CsRb2Ir3S6 (Cm) by hybrid DFT (HSE06) -> ΔH$_f$ -0.82 eV atom⁻¹
LaYInAl (F-43m) by rev-vdW-DF2 -> ΔH$_f$ -0.45 eV atom⁻¹
PbSc$_2$RuO$_6$ (R3) by MACE-MPA-0 (machine-learned potential) -> ΔH$_f$ -2.31 eV atom⁻¹
ScPd5Sb (P4/mmm) by DFT-PBEsol -> ΔH$_f$ -0.70 eV atom⁻¹
BaCdS2 (R-3m) by DFT-PBEsol -> ΔH$_f$ -1.16 eV atom⁻¹
TiCo7 (Fm-3m) by DFT-PBEsol -> ΔH$_f$ -0.09 eV atom⁻¹
In$_4$NAs$_2$P (R3m) by MS-B86bl -> ΔH$_f$ 0.04 eV atom⁻¹
Mg$_4$Mn$_4$Si$_3$Ge (I4mm) by SevenNet-0 (machine-learned potential) (remark: not the ground state) -> ΔH$_f$ -0.17 eV atom⁻¹
TiSn$_3$S$_6$Se$_2$ (R-3m) by SCAN (remark: doubtful: it includes the strain energy of another functional's geometry) -> ΔH$_f$ -0.64 eV atom⁻¹
Ta$_2$Ga (P6$_3$/mmc) by hybrid DFT (HSE06) -> ΔH$_f$ -0.19 eV atom⁻¹
NbMoB$_2$ (Amm2) by PET-OMAD-S (machine-learned potential) -> ΔH$_f$ -0.71 eV atom⁻¹
WMo$_2$ (Fd-3m) by SevenNet-l3i5 (machine-learned potential) -> ΔH$_f$ 0.22 eV atom⁻¹
Y$_2$HfN$_3$ (P-3m1) by WC (remark: doubtful: it includes the strain energy of another functional's geometry) -> ΔH$_f$ -2.17 eV atom⁻¹
BiSbSe$_3$ (Pmn2$_1$) by rVV10 -> ΔH$_f$ -0.30 eV atom⁻¹
Mn$_2$Fe$_7$ (P-31m) by DFT-PBEsol (remark: not the ground state; doubtful) -> ΔH$_f$ 0.04 eV atom⁻¹
BeHgS$_2$ (R3m) by DFT (r2SCAN) -> ΔH$_f$ -0.56 eV atom⁻¹
CsRbAs$_2$F$_8$ (C2) by DFT (r2SCAN) -> ΔH$_f$ -2.57 eV atom⁻¹
Ca$_2$Mg$_3$Pd$_2$ (C2/m) by DFT-PBEsol -> ΔH$_f$ -0.51 eV atom⁻¹
InGaAlBP$_4$ (I-4) by DFT (r2SCAN) -> ΔH$_f$ -0.38 eV atom⁻¹
AgGaS$_2$ (Cc) by DFT (LDA) -> ΔH$_f$ -0.58 eV atom⁻¹ [measured: AgGaS2 (I-42d): formation enthalpy -302.8 kJ/mol (298 K, EMF)]
ScInAl2N4 (R3m) by PET-OMat-S (machine-learned potential) -> ΔH$_f$ -0.93 eV atom⁻¹
PbSiO$_4$ (P2/c) by DFT (r2SCAN) -> ΔH$_f$ -1.89 eV atom⁻¹
Ba$_3$SnO (Imma) by DFT (r2SCAN) -> ΔH$_f$ -1.63 eV atom⁻¹
V$_4$GaSiN$_2$ (P-6m2) by TM (remark: doubtful: it includes the strain energy of another functional's geometry) -> ΔH$_f$ -0.86 eV atom⁻¹
HfMoC$_2$ (R3m) by mBEEF -> ΔH$_f$ -0.50 eV atom⁻¹
Sc$_2$ZrGa (Pmmm) by DFT-PBEsol -> ΔH$_f$ -0.27 eV atom⁻¹
W$_2$MoAl (P4$_2$/mmc) by DFT-PBEsol -> ΔH$_f$ -0.13 eV atom⁻¹
Pb$_4$ZnS$_3$Se$_2$ (I4mm) by DFT (r2SCAN) -> ΔH$_f$ -0.62 eV atom⁻¹
Cu$_5$Sb (C2/m) by DFT (r2SCAN) -> ΔH$_f$ 0.11 eV atom⁻¹
InGa$_3$P$_4$ (Amm2) by DFT (r2SCAN) -> ΔH$_f$ -0.46 eV atom⁻¹
Pb3Zn2STe4 (Cm) by DFT-PBEsol -> ΔH$_f$ -0.26 eV atom⁻¹
Ti$_4$Si$_3$Ge (Cm) by PET-MAD-S 1.6 (machine-learned potential) -> ΔH$_f$ -0.75 eV atom⁻¹